crystal & symmetry & system & method & calculated widest gap near the Fermi level [eV] & calculated gap between filled and empty levels [eV] \\
\hline
Ba2LaTaO6 & R-3 & Sn substituting for Ta, 1 in 4 & DFT-PBEsol & 3.646 & 0.000 \\